Q: What does DFT-LDA give for CaGaAl (space group Pnma)?
A: The reflectance at 58.4 nm by TDDFT is 0.20 %, the reflectance at 30.4 nm by TDDFT is 0.65 %, the depth of absorption at 58.4 nm by TDDFT is 81.3 nm and the depth of absorption at 30.4 nm by TDDFT is 28.6 nm.

Task: estimate the r2SCAN meta-GGA result for anti-Ruddlesden–Popper Ca4As2O.
Answer: net moment 0.00 μB/atom

Task: estimate the r2SCAN meta-GGA result for hexagonal ReRh (space group P-6m2).
Answer: net moment 0.00 μB/atom

Q: What does r2SCAN meta-GGA give for rhombohedral Lu3Al2F15 (space group R-3c)?
A: The static permittivity is 5.9.

Task: estimate the r2SCAN meta-GGA result for PbTeO3 (space group P21/c) (remark: without LO-TO splitting).
Answer: top optical phonon 745 cm-1

Task: estimate the r2SCAN+rVV10 result for TlCu2Te2 (space group I4/mmm).
Answer: least plasma energy over polarisations 1.93 eV, share of sunlight that a flat surface absorbs 57 %, plasmonic quality −ε1/ε2 at 633 nm 0.00, reflectance at 633 nm 28 %, transmittance of daylight through a film 10 nm thick 44 % and contrast of the reflectance between polarisations at 633 nm 19 points

Q: What does r2SCAN+rVV10 give for cubic Ba3SbCl3 (space group Pm-3m)?
A: The density is 3.68 g/cm³, the energy above competing phases is 152 meV/atom and the cohesive energy is 4.21 eV/atom.

Task: estimate the r2SCAN+rVV10, for the best-conducting or the mean polarisation result for trigonal Tl2PbZr2S4 (space group P-3m1) (remark: above a zero of ε1 at 2.18 eV that is too damped to count).
Answer: energy of the lowest plasmon for the best-conducting or the mean polarisation 17.24 eV

Task: estimate the r2SCAN meta-GGA result for orthorhombic Lu2Ni2Sn (space group Immm).
Answer: phonon-limited resistivity at 300 K along the best direction in r2SCAN 21.93 μΩ cm, ratio of the highest to the lowest resistivity by direction in r2SCAN 2.21, phonon-limited resistivity at 77 K by Ziman's formula in r2SCAN 5.38 μΩ cm, rise of the phonon-limited resistivity with temperature at 300 K in r2SCAN 0.349 % per K, Drude lifetime of the electrons at 300 K in r2SCAN 10.4 fs and plasma energy in r2SCAN 4.11 eV

Q: What does DFT (PBEsol) give for trigonal Li3BrCl2 (space group P-3m1)?
A: The share of the other modes' expansion at 300 K that stiffening modes cancel, by PBEsol is 0.0 % and the adiabatic warming under pressure at 300 K by PBEsol is 19.0 K/GPa.

Q: What does at 0 K, r2SCAN give for rhombohedral CsOH (cesium hydroxide) (space group R3m)?
A: The largest clamped Pockels coefficient r is 12.04 pm/V, the largest clamped n³r is 48.9 pm/V and the clamped n³r over the permittivity along the field in the best direction is 2.71 pm/V.

Task: estimate the r2SCAN+rVV10 result for Cs2TiSe3 (space group Cmcm).
Answer: net moment 0.00 μB/atom

Task: estimate the HSE06 hybrid DFT result for Sr2AsI (space group R-3m).
Answer: net moment 0.00 μB/atom

Q: What does r2SCAN meta-GGA give for tetragonal Y2SiS (space group I4_1/amd)?
A: The volume is 23.3 Å³/atom.

Q: What does r2SCAN meta-GGA give for cubic YSn3Te4 (space group Pm-3m)?
A: The net moment is 0.00 μB/atom.

Q: What does r2SCAN+rVV10 give for monoclinic SrSn2GeSe4 (space group Pm)?
A: The net moment is 0.00 μB/atom.

Q: What does r2SCAN meta-GGA give for monoclinic AcBiO2Se (space group Cm)?
A: The density is 8.45 g/cm³, the energy above competing phases is 11 meV/atom and the cohesive energy is 5.01 eV/atom.

Q: What does HSE06 hybrid DFT give for PdMo2O7 (space group P1)?
A: The theoretical band gap is 3.19 eV.

Task: estimate the r2SCAN meta-GGA result for rhombohedral MgCdO2 (space group R-3m).
Answer: density-of-states mass of the electrons 0.26 mₑ, electron mass in the lightest direction 0.24 mₑ, electron mass in the heaviest direction 0.28 mₑ, electrons' distance to the next band at their edge 4.78 eV, density-of-states mass of the holes 10.63 mₑ and hole mass in the lightest direction 0.78 mₑ

Q: What does a calculation of effective masses (r2SCAN on HSE06's structure, without spin-orbit coupling) give for tetragonal Sr2GaNbO6 (space group I4/m)?
A: The hole mass in the lightest direction is 1.16 mₑ, the hole mass in the heaviest direction is 2.70 mₑ, the holes' distance to the next band at their edge is 0.00 eV, the electrons' least distance to the next band, among the states near their edge is 0.00 eV and the holes' least distance to the next band, among the states near their edge is 0.00 eV.

Q: What does r2SCAN meta-GGA give for rhombohedral Ti4ON3 (space group R-3m)?
A: The energy of formation is -2.13 eV/atom.

Task: estimate the r2SCAN meta-GGA result for tetragonal Ta2FeH2 (space group I4/mmm).
Answer: volume 10.5 Å³/atom

Q: What does r2SCAN, of the electrons alone, at long wavelengths give for monoclinic LaIO4 (space group Pc)?
A: The refractive index is 2.108 and the birefringence is 0.080.

Task: estimate the r2SCAN meta-GGA result for K2ScReO6 (space group P4mm).
Answer: volume 13.1 Å³/atom